[B2GP-PLYP-D3(BJ)//ωB97X-D3(BJ)] the gas-phase dissociation MnH(CO)4 → MnH(CO)3 + CO (remark: not checked against measurements; the double hybrid and the other functionals disagree; a ground state's spin is unsure; spin-contaminated): D_0 = 2.53 eV
[r²SCAN+rVV10] tetragonal (P42/nmc) ZrO2 with Ga on 6.25% of the cation sites and compensating vacancies on 1.56% of the O sites, stress-free, one quasi-random Zr30Ga2O63 cell: CN_eff(Ga) = 4.0, mean bond length of gallium atoms = 1.893 Å, CN_eff(Zr) = 6.6, mean bond length of zirconium atoms = 2.148 Å, CN_eff(O) = 3.2, mean bond length of oxygen atoms = 2.129 Å
[r²SCAN on r²SCAN+rVV10 geometries] SiO2 in non-crystalline form, reaction Si-O + H2S → Si-SH + H-O of one molecule with one Si-O bond, mean of representative bonds, n = 3 (remark: the same calculation in r2SCAN+rVV10 missed its lab check on reaction energies; a learned potential made the glass): overall reaction energy from the free gas molecule and guest-free glass to the product (negative if downhill) = 1.79 eV
[r²SCAN+rVV10//rev-vdW-DF2] N(CH3)3 on δ-Ni2Si(100), Ni-terminated, in the b < a < c axis setting (remark: the same calculation in rev-vdW-DF2 missed its lab check): ΔE_ads (negative for stable adsorption) = -1.70 eV, formation energy E_f with respect to gaseous CH4, NH3 and H2 = 1.26 eV
[CCSD(T)//ωB97X-D3(BJ)] gas-phase protolysis InCp + HCOOH → In(HCOO) + CpH (remark: the same calculation in ωB97M-V missed its lab check on activation energies; its basis overbinds saddles with such heavy atoms, so the barrier is probably too low): enthalpy of the singlet transition state relative to the separated reactants at 298 K = 55.7 kJ mol⁻¹
[ωB97M-V/C-PCM//B3LYP-D4] reaction between H2O and Hf(OH)3(OHf(OH)3) in water yielding two equivalents of Hf(OH)4, 1 molar in pure water, molecules treated as undissociated, explicit solvent omitted (remark: checked against only a few measurements): G(products) − G(reactants) at 25 °C = 1.8 kJ mol⁻¹
[scalar-relativistic r²SCAN] isolated neutral Se–Sn atom pair, lowest-energy spin-unrestricted solution found: S² expectation value at an internuclear distance of 0.7 Å = 0.00, S² expectation value at an internuclear distance of 0.8 Å = 0.00, S² expectation value at an internuclear distance of 0.9 Å = 0.00, S² expectation value at an internuclear distance of 1 Å = 0.00, S² expectation value at an internuclear distance of 1.1 Å = 0.00, S² expectation value at an internuclear distance of 1.2 Å = 0.00
[RPBE ΔSCF on r²SCAN+rVV10 geometries] Ru(0001) slab with an ordered (2×2) overlayer of O adatoms in threefold hcp positions (¼ monolayer), Zn atom (in C2H5Zn; bonded to C, and to 3 Ru of the surface) of the adsorbed product of the step ZnEt2 → ZnEt* + Et*, adsorbed at an areal density of 0.99/nm² (remark: its lab check passed, but had no case like this; its calibration, in a metal, may not carry over; the product may have lower forms): Zn 2p3/2 binding energy (referenced to the Fermi level, calibrated to one measured line) = 1021.10 eV
[r²SCAN+rVV10] hydrogen-passivated silicon (001) 2×1 surface with one buried C atom just under the reaction site, reaction Si3H8(g) + H* → SiH3* + Si2H6(g) (exchange with a surface group; the molecule's Si atom gives one of its own H atoms to the leaving group, and takes the surface's) at a surface Si atom, 2.36 nm² simulation cell: d(Si-Si) of the new bond, product = 2.35 Å, r(Si-H), bond formed, in the product geometry = 1.49 Å
[HSE06 ΔSCF on r²SCAN+rVV10 geometries] Si(100)-(2×1), with one H on each dimer atom, C atom (in C10H14IrO4; bonded to O and 2 C; one of 4 alike) of the adsorbed product of the step Si-H* + Ir(acac)3 → Si-Ir(acac)2* + Hacac, coverage 0.85 per nm² (remark: not checked against measurements; the product may have lower forms; less sure, as electrons probably drifted into a level that the hole pulls down): core-level C 1s binding-energy shift (relative to C bonded to O and 2 C in gaseous Ir(acac)3) = -0.22 eV
[LC-ωPBE-D3(BJ)/SMD//B3LYP-D4] the aqueous cleavage of the Si-O bond of Si(CH=CH2)(OH)2-OSiH3 (a cluster model of a low-k film or a silane's monolayer) by water, 3 further explicit waters, in pure water, associative path (remark: this method missed its lab check; in ωB97M-V/SMD it lies below a neighboring minimum, so is no barrier from that side): Gibbs energy change at 25 °C on going from the separated reactants to transition state 1 (Si-O formation accompanied by 2 H transfers) = 91.4 kJ mol⁻¹, Gibbs free energy ΔG at 25 °C of the second transition state, in which the Si–O bond breaks and H is transferred, referenced to infinitely separated reactants = 91.1 kJ mol⁻¹
[r²SCAN-D4//ωB97X-D3(BJ)] gaseous TaCl(OH)⁻, triplet, anion of: chloro(hydroxo)tantalum (remark: the singlet is spin-contaminated, so the true gap is probably about twice this; a ground state's spin is unsure): singlet–triplet electronic energy gap (ES − ET) = -0.09 eV
[r²SCAN] Ti impurity at the Σ5 (310)[001] symmetric tilt grain boundary in face-centered cubic Rh, solute concentration at the boundary of 1 atom/0.91 nm² (remark: only its sign was checked against measurements): ΔW_sep per solute atom (Rice-Wang), solute at the most stable site of either fracture surface, negative for embrittlement = -0.16 eV, Δ(2γ_int), solute at its most stable site on either fracture surface = -0.03 J/m2
[ωB97M-V/SMD//B3LYP-D4] transition state in the aqueous cleavage of the Ge-Si bond of GeH2-Si on an edge of a ten-atom cage cut from silicon and capped with H, as on a (100) face, with Si elsewhere (a cluster model of SiGe) by HF, 3 further explicit waters, etchant at 1 mol/L, direct path with no adduct; at this point: Ge-F forms, Ge-Si breaks and 4 H transfers: Wiberg bond order (WBO) of the germanium–silicon bond to the leaving group = 0.13, q_IAO(central Ge) = 0.65 e, IAO charge on the leaving Si = -0.24 e, Ge-F Wiberg bond order (forming bond) = 0.50
[RPBE//rev-vdW-DF2] elementary step CH3C(O)NCH2* + O* → CH3C(O)NCH* + OH* on Cu(111): ΔE‡ from the separately adsorbed reactants = 0.99 eV
[rev-vdW-DF2] solid form of Ga(C7H13N)Cl2H containing the C7H13N moiety (SMILES C1CN2CCC1CC2), molecular crystal, space group Pbcm, 4 formula units per primitive cell (remark: this method missed its lab check on differences between like compounds): ZPE(gas) − ZPE(crystal) = -1.8 kJ mol⁻¹
[HSE] N on O's site in amorphous InGaZnO4 of low density (5.53 g/cm³), at an O site originally bonded to Zn at 2.07 Å, In at 2.09 Å, In at 2.15 Å, Zn at 2.17 Å (remark: a learned potential made the glass; not checked against measurements, and a related check on crystals missed; one site in one model): O vacancy filling energy relative to ½N2 (q = 0 empty, q = -1 filled, EF at the CBM, negative if exothermic) = 0.81 eV, O vacancy filling energy relative to ½N2 (q = +2 empty, q = -1 filled, EF at the CBM, negative if exothermic) = 0.53 eV
[CCSD(T)//ωB97X-D3(BJ)] the gas-phase ion-pair formation e⁻ + AsCl2(OEt) → AsCl2⁻ + OEt⁺ (rearranged) + e⁻ (remark: not checked against measurements; a ground state's spin is unsure): reaction threshold energy from thermochemistry at 0 K = 7.81 eV
[transition-state theory on r²SCAN+rVV10 (no better than guessing on published processes)] bare Ru(0001) versus methylated amorphous SiO2 (a model of SiOCH), with 2.8 Si-CH3 and 1.4 OH per nm², initial uptake of tricarbonyl(2,3-dimethylbutadiene)ruthenium after the inhibitor acetylacetone (enol) (100 Pa; a full layer wherever it stays), precursor at 10 Pa (remark: this method missed its lab check on sticking probabilities; first steps on ideal surfaces, not a film's selectivity; one patch of a glass that a learned potential made; the limits are for a further step that takes 1 s or no time; the slab may have a lower form; this approach missed its lab check on selectivity; uptake on Ru(0001) may be too high; uptake on SiOCH may be too low): minimum log10 ratio of the uptake rate on Ru(0001) to that on SiOCH at 250 °C = -4.8, minimum log10 ratio of the uptake rate on Ru(0001) to that on SiOCH at 350 °C = -4.0, maximum log10 ratio of uptake rates, Ru(0001) over SiOCH, at 250 °C (upper bound) = -3.1, maximum log10 ratio of uptake rates, Ru(0001) over SiOCH, at 350 °C (upper bound) = -1.4
[r²SCAN] amorphous In-Ga-Zn oxide (In:Ga:Zn = 4:2:3), O atom (bonded to 1 In, 2 Ga and 1 Zn; 3.43 Å from the defect) at interstitial H (charge -1; as H on metal; nearest metals Zn at 1.7 Å, Zn at 1.8 Å, In at 2.4 Å, In at 3.2 Å and Ga at 3.2 Å) (remark: such values missed their lab check; a learned potential made the glass; usually not the lowest form at this charge; includes a lasting rearrangement of the glass): C_Q (e²qQ/h) of ¹⁷O = 2.72 MHz, asymmetry parameter of the nuclear quadrupole interaction = 0.23
[r²SCAN] amorphous mixed oxide of indium, gallium and zinc in the atomic proportions 1:3:2, O atom (bonded to 1 In and 2 Ga; 3.39 Å from the defect) at an O vacancy holding one H (charge -1; as H on metal; the missing O was bonded to 2 In, 1 Ga and 1 Zn; nearest metals Ga at 1.8 Å, In at 1.9 Å, Zn at 2.6 Å, In at 3.0 Å and Ga at 3.6 Å) (remark: such values missed their lab check; a learned potential made the glass; it may ionize in a larger cell; metals trap two of the electrons, and in HSE06 such forms are almost never as stable as charge +1): C_Q (e²qQ/h) of ¹⁷O = 4.63 MHz, asymmetry parameter of the nuclear quadrupole interaction = 0.44
[transition-state theory on rev-vdW-DF2//r²SCAN+rVV10 (no better than guessing on published processes)] bare TiN(100) vs. a-Al2O3, σ(OH) = 7.2 nm⁻², initial uptake of bis(ethylbenzene)molybdenum after the inhibitor pyridine (100 Pa; a layer with a one-molecule gap in each cell wherever it stays), precursor gas at 10 Pa (remark: this method missed its lab check on sticking probabilities; first steps on ideal surfaces, not a film's selectivity; one patch of a glass that a learned potential made; the limits are for a further step that takes 1 s or no time; the slab has a lower form; this approach missed its lab check on selectivity; uptake on Al2O3 may be too low; uptake on TiN(100) is rough): lower-bound log₁₀ uptake-rate ratio, TiN(100)/Al2O3, at 250 °C = -9.4, lower-bound log₁₀ uptake-rate ratio, TiN(100)/Al2O3, at 350 °C = -7.8, log10 of the TiN(100)/Al2O3 uptake rate ratio, upper limit, at 250 °C = -6.0, log10 of the TiN(100)/Al2O3 uptake rate ratio, upper limit, at 350 °C = -2.7
[LAK on r²SCAN geometries] amorphous In-Ga oxide (In:Ga = 1:1), O atom (bonded to 3 Ga at 1.83 to 1.88 Å), defect-free, quenched sample 2 (remark: such values missed their lab check; a learned potential made the glass): C_Q (e²qQ/h) of ¹⁷O = 5.54 MHz
[B3LYP-D4/C-PCM] first intermediate in the aqueous cleavage of the Si-Si bond of Si(SiH3)(OH)F-SiH3 (a cluster model of silicon) by OH⁻, 3 further explicit waters, etchant at 1 mol/L, associative path; at this point: adduct: Si–Si_LG distance (LG: leaving group) = 2.361 Å
[r²SCAN+rVV10] lanthanum-doped wurtzite AlN (8.33% of cation sites), (0001) thin film under -2% biaxial strain, one quasirandom Al44La4N48 supercell, monodomain state (remark: not checked against measurements): elastic tensor component C11 = 365 GPa, elastic tensor component C12 = 163 GPa, elastic tensor component C13 = 115 GPa, elastic tensor component C33 = 378 GPa, elastic tensor component C44 = 90 GPa
[optB88-vdW//r²SCAN+rVV10] a-Al2O3 slab with 7.2 surface OH per nm², reaction O-H* + HfCl4 → O-HfCl3* + HCl at a full inhibitor layer of butylphosphonic acid (bound by BuPO3H2 + OH* → PC4H10O3* + H2O; 5.4 per nm²), less one molecule per cell,, 1.11 nm² periodic slab model (remark: not checked against measurements; from a constrained structure, not a true saddle; one patch of a glass that a learned potential made; the products lie above the transition state; the reference layer relaxed to a lower form; the slab has a lower form; the top may be a constrained point on the way into the layer): energy of the transition state with respect to the separated reactants = -0.45 eV, ΔE‡ shift of the TS level by the inhibitor (inhibited − uninhibited, best site on each) = 1.07 eV
[r²SCAN] amorphous In-Ga-Zn oxide (In:Ga:Zn = 1:3:6), O atom (bonded to 1 Ga and 3 Zn; 2.83 Å from the defect) at interstitial H (charge -1; as H on metal; nearest metals Zn at 1.6 Å, Zn at 1.6 Å, In at 2.7 Å, Zn at 3.1 Å and Zn at 3.2 Å) (remark: not checked against measurements; a learned potential made the glass; usually not the lowest form at this charge; includes a lasting rearrangement of the glass; without the cell's charged background, about 0.2 eV higher per unit of positive charge; with the core hole its sign may differ): O 1s XPS binding energy shift (initial-state approximation) referenced to the mean of all O sites in the defect-free film = 0.60 eV, initial-state O 1s core-level shift (CLS) from the same atom's binding energy in the pristine structure = 0.10 eV
[PBEsol on r²SCAN geometries] Ta (Im-3m), Al migration by the vacancy mechanism, on Ta's site, paired with a vacancy of Ta (remark: not checked against measurements): 3D migration barrier = 0.86 eV, maximum saddle-point energy of the dopant-moving jumps, with the lowest dopant–vacancy pair as zero = 0.70 eV, vacancy–solute binding energy, positive for attraction = 0.38 eV
[r²SCAN with spin–orbit coupling + Boltzmann transport with a constant relaxation time] NiZr2As2 (P63/mmc), r²SCAN geometry (remark: the same calculation in r2SCAN missed its lab check on Hall coefficients for a constant mean free path): weak-field ordinary Hall coefficient at 295 K with the magnetic field along the a axis = -41.0 ×10⁻¹⁰ m³/C, ordinary weak-field Hall coefficient at 295 K with the field along the c axis (negative for electron-like carriers) = -33.4 ×10⁻¹⁰ m³/C, direction-averaged ordinary low-field Hall coefficient RH at 295 K (negative for electrons) = -38.4 ×10⁻¹⁰ m³/C
[r²SCAN+rVV10] Al0.75Sc0.25N in the flat-layer P6_3/mmc-type hexagonal structure (planarity imposed), cation sites 18.8% occupied by Ti and 6.25% vacant for charge neutrality, zero pressure, one Al24Sc12Ti9N48 SQS: CN_eff(Al) = 4.4, mean bond length of aluminum atoms = 1.966 Å, CN_eff(Ti) = 4.6, mean bond length of titanium atoms = 1.971 Å, CN_eff(Sc) = 4.7, mean bond length of scandium atoms = 2.105 Å
[HSE] hexagonal La2O3, Y_La, spin-polarized, total moment 0 μB at charge state 0 and 1 μB at charge state -1 (remark: the host itself traps this carrier about as well): charge-state transition level (0/−) referenced to the VBM = 5.09 eV, charge-state transition level (0/−) under the CBM = 0.14 eV
[r²SCAN+rVV10] clean β-Ga2O3(010), reaction Ga* + SnCl4(g) → [1 Sn in Ga's place, with 1 Cl adsorbed]* + GaCl3(g) at a top Ga atom (originally bonded to 3 O), in-plane supercell area: 1.37 nm2 (remark: not checked against measurements; the surface is metastable, as it has a lower form): energy of reaction for the conversion = -0.65 eV